[r²SCAN] In₂PtSr₂(100) [C2/m], outermost layer In, subsurface Sr and In: surface energy = 0.74 J/m²
[r²SCAN] RhCaSr₃O₆(11-20) [R-3c], outermost layer 2 Sr, subsurface 2 O: surface energy = 0.97 J/m²
[r²SCAN] Zr₃CN₂(0001) [P-3m1], outermost layer a half-occupied layer of Zr, subsurface N: surface energy = 3.01 J/m²
[r²SCAN] LaGeS₃(010) [P2₁/c], outermost layer a half-occupied layer of S, subsurface a half-occupied layer of S, La, Ge, S, S, Ge, La and 2 S: surface energy = 0.49 J/m²
[r²SCAN] ZnPr₂BaO₅(112) [I4/mcm], outermost layer a half-occupied layer of Zn₂O₂, subsurface O: surface energy = 1.08 J/m²
[r²SCAN] ThCr2Si2-type Ir₂HoSi₂(001), outermost layer a half-occupied layer of Ho, subsurface Si: surface energy = 1.77 J/m²
[r²SCAN] Na₂MnN₄H₈(010) [P2₁/c], outermost layer a half-occupied layer of H, subsurface H, H, N, H, N, Na, H, Mn, N, NaH, H, N, H, H, N, H, NaH, N, Mn, H, Na, N, H, N, H, H, 2 H and H: surface energy = 0.14 J/m²
[r2SCAN+U] Fe₂Rb₈O₇(010) [P2₁/c], outermost layer Rb, subsurface Rb, O, FeO₂, Rb, Rb, O, Rb, Rb, FeO₂, O, Rb, Rb, Rb, Rb, O, FeO₂, Rb and Rb: surface energy = 0.33 J/m²
[r²SCAN] Ti5Ge4 [Pnma], (010) surface, ending in Ge over Ti: surface energy = 1.64 J/m²
[r²SCAN] Hf2Ni3Si4 [Cmce], (101) surface, ending in Hf over Si: surface energy = 1.80 J/m²
[r²SCAN] CoTiB₃(010) [Cmcm], outermost layer Co, subsurface B: surface energy = 2.85 J/m²
[r²SCAN] tristrontium tungstate(010) [P2₁/c], outermost layer O, subsurface O and SrO: surface energy = 1.00 J/m²
[r2SCAN+rVV10] C₁₈H₂₀Cu₂I₂N₂O₄S₂(10-1) [P-1], outermost layer OH (out of O₂H), subsurface O (out of O₂H) and H: surface energy = 0.16 J/m²
[r²SCAN] BaLa2PtO5 [P4/mbm], (100) surface, ending in La over 2 O: surface energy = 1.35 J/m²
[r²SCAN] BiBa₄O₆(01-12) [R-3c], outermost layer a half-occupied layer of Bi, subsurface O: surface energy = 0.58 J/m²
[r2SCAN+rVV10] In4As3P [P-43m], (100) surface, ending in half a plane of As over 2 In: surface energy = 0.91 J/m²